DFT results

Crystal & Space group & System & Functional & Remark & Result \\
\hline
α-Al$_2$O$_3$ & #167 & V$_\text{O}$, total spin moment of 0 μB in the 0 charge state and 1 μB in the -1 charge state & r2SCAN + one-dimensional multiphonon theory with HSE06 coupling & one charge is never the lowest (negative U); from an extrapolated curve; such values missed their lab check badly, and real capture can be far faster & electron-capture cross section of the 0 charge state at 300 K, direct multiphonon process 2.5e-22 cm² \\
m-HfO$_2$ & - & Mo$_\text{i}$, total spin moment of 2 μB in the +4 charge state and 1 μB in the +3 charge state & r2SCAN + one-dimensional multiphonon theory with HSE06 coupling & the spin is unsure; an unsure charge correction; the host also self-traps holes; the repulsion is overstated; such values missed their lab check badly, and real capture can be far faster & direct multiphonon-emission cross section for valence-band hole capture at 300 K, q = +3 5.6e-24 cm² \\
beta-Si$_3$N$_4$ & - & N$_\text{i}$, total magnetic moment 1 μB for q = -2 and 0 μB for q = -3, metastable configuration at q = -3 & DD-r2SCAN + one-dimensional multiphonon theory with HSE06 coupling & one charge is never the lowest (negative U); the repulsion is overstated; depends on where the coupling is taken; such values missed their lab check badly, and real capture can be far faster & electron-capture cross section of the -2 charge state at 300 K, direct multiphonon process 1.3e-21 cm² \\
w-AlN & - & V$_\text{N}$, total spin moment of 0 μB in the -1 charge state and 1 μB in the -2 charge state & DD-r2SCAN + one-dimensional multiphonon theory with HSE06 coupling & the spin is unsure; a lower electronic state was found; the carrier changes its orbital on the way; a real capture probably passes through an excited state; from an extrapolated curve; depends on where the coupling is taken; such values missed their lab check badly, and real capture can be far faster & electron-capture cross section of the -1 charge state at 300 K, direct multiphonon process 1.9e-19 cm² \\
4H-SiC & - & As$_\text{Si}$–V$_\text{C}$, Si_h–C_k site pair, total magnetization 0 μ_B (q = +3) and 1 μ_B (q = +2) & DD-r2SCAN + one-dimensional multiphonon theory with HSE06 coupling & the pair isn't bound at some charges; the repulsion is overstated; such values missed their lab check badly, and real capture can be far faster & direct multiphonon-emission cross section for valence-band hole capture at 300 K, q = +2 1e-19 cm² \\
wurtzite GaN & - & N$_\text{Ga}$, total spin moment of 1 μB in the -1 charge state and 2 μB in the -2 charge state & HISS + one-dimensional multiphonon theory with HSE06 coupling & the spin is unsure; such values missed their lab check badly, and real capture can be far faster & electron-capture cross section of the -1 charge state at 300 K, direct multiphonon process 4.8e-18 cm² \\
α-quartz SiO2 & P3221 & interstitial N, net spin 1 μB at charge 0 and 0 μB at charge -1 & r2SCAN + one-dimensional multiphonon theory with HSE06 coupling & depends on where the coupling is taken; such values missed their lab check badly, and real capture can be far faster & electron-capture cross section of the 0 charge state at 300 K, direct multiphonon process 1e-15 cm² \\
β-Ga$_2$O$_3$ & - & N$_\text{O}$, 3-coordinate O site, mean O–Ga bond length 1.91 Å, spin-only moments 1 μB (charge +4) and 0 μB (charge +3) & DD-r2SCAN + one-dimensional multiphonon theory with HSE06 coupling & it has rearranged away from the named sites; the same atoms are lower as another defect; one charge is never the lowest (negative U); the spin is unsure; other routes probably dominate; depends on where the coupling is taken; such values missed their lab check badly, and real capture can be far faster & electron-capture cross section of the +4 charge state at 300 K, direct multiphonon process 2.2e-23 cm² \\
zinc-blende Si$_{0.5}$Ge$_{0.5}$ & - & B$_\text{Ge}$–V$_\text{Si}$, ordered-alloy cell, N↑ − N↓ equivalent to 0 μB with defect charge +1 and 1 μB with defect charge 0 & HISS + one-dimensional multiphonon theory with HSE06 coupling & the carrier changes its orbital on the way; such values missed their lab check badly, and real capture can be far faster & direct multiphonon-emission cross section for valence-band hole capture at 300 K, q = 0 2e-14 cm² \\
cubic ZnS & - & Sn$_\text{Zn}$, total spin moment of 0 μB in the +2 charge state and 1 μB in the +1 charge state & r2SCAN + one-dimensional multiphonon theory with HSE06 coupling & from an extrapolated curve; other routes probably dominate; such values missed their lab check badly, and real capture can be far faster & electron-capture cross section of the +2 charge state at 300 K, direct multiphonon process 4.9e-17 cm² \\
InGaZnO$_4$ & #10 & Zn$_\text{In}$, ordered-cation cell, In site, coordination number 6 (O), d$_{avg}$ = 2.19 Å, M = 2 μB (q = +1), M = 1 μB (q = 0) & HSE06 + one-dimensional multiphonon theory & other routes probably dominate; such values missed their lab check badly, and real capture can be far faster & direct multiphonon-emission cross section for valence-band hole capture at 300 K, q = 0 5.7e-18 cm²; direct multiphonon-emission cross section for valence-band hole capture at 150 K, q = 0 2.6e-18 cm²; direct multiphonon-emission cross section for valence-band hole capture at 450 K, q = 0 8.3e-18 cm²; hole capture coefficient C$_p$ at 300 K by direct multiphonon capture, initial charge state 0 4.6e-11 cm³/s; local Arrhenius activation energy of the cross-section for capturing a hole at charge 0, near 300 K 0.03 eV \\
ordered Hf$_{0.5}$Zr$_{0.5}$O$_2$ & #7 & V$_\text{O}$, at an O site coordinated by 2 Hf and 2 Zr (mean distance 2.19 Å), magnetic moment 0 μB in charge state 0 and 1 μB in charge state -1, metastable configuration in charge state 0 & HSE06 + one-dimensional multiphonon theory & from an extrapolated curve; near or past the s-wave limit, so it only shows fast capture; such values missed their lab check badly, and real capture can be far faster & electron-capture cross section of the 0 charge state at 300 K, direct multiphonon process 2e-14 cm²; electron-capture cross section of the 0 charge state at 150 K, direct multiphonon process 3.1e-14 cm²; electron-capture cross section of the 0 charge state at 450 K, direct multiphonon process 1.6e-14 cm²; nonradiative electron capture coefficient at 300 K, direct multiphonon emission, for a center initially in charge state 0 1.8e-07 cm³/s; apparent activation energy for thermally activated electron capture, from σ$_n$(T) near 300 K, capture at charge 0 -0.02 eV \\
bixbyite In$_2$O$_3$ & - & V$_\text{In}$, In site with O coordination number 6 and average bond distance 2.18 Å, supercell moment 1 μB for charge -2, 0 μB for charge -3, metastable atomic arrangement for charge -2 & HISS + one-dimensional multiphonon theory with HSE06 coupling & one charge is never the lowest (negative U); the host also self-traps holes; from an extrapolated curve; other routes probably dominate; such values missed their lab check badly, and real capture can be far faster & direct multiphonon-emission cross section for valence-band hole capture at 300 K, q = -3 1e-15 cm² \\
diamond cubic Si & #227 & V$_\text{Si}$–Li$_\text{i}$, total spin moment of 3 μB in the 0 charge state and 2 μB in the -1 charge state & HSE06 + one-dimensional multiphonon theory & the spin is unsure; the carrier changes its orbital on the way; from an extrapolated curve; other routes probably dominate; such values missed their lab check badly, and real capture can be far faster & direct multiphonon-emission cross section for valence-band hole capture at 300 K, q = -1 6.6e-20 cm²; direct multiphonon-emission cross section for valence-band hole capture at 150 K, q = -1 9.2e-22 cm²; direct multiphonon-emission cross section for valence-band hole capture at 450 K, q = -1 1.2e-18 cm²; hole capture coefficient C$_p$ at 300 K by direct multiphonon capture, initial charge state -1 1e-12 cm³/s; local Arrhenius activation energy of the cross-section for capturing a hole at charge -1, near 300 K 0.18 eV \\
zinc-blende GaAs & - & P$_\text{Ga}$, total spin moment of 0 μB in the +2 charge state and 1 μB in the +1 charge state & DD-r2SCAN + one-dimensional multiphonon theory with HSE06 coupling & other routes probably dominate; depends on where the coupling is taken; such values missed their lab check badly, and real capture can be far faster & direct multiphonon-emission cross section for valence-band hole capture at 300 K, q = +1 2e-20 cm² \\
zinc-blende InP & #216 & Ga$_\text{P}$, total spin moment of 1 μB in the -1 charge state and 0 μB in the -2 charge state & DD-r2SCAN + one-dimensional multiphonon theory with HSE06 coupling & other routes probably dominate; such values missed their lab check badly, and real capture can be far faster & electron-capture cross section of the -1 charge state at 300 K, direct multiphonon process 1.3e-17 cm² \\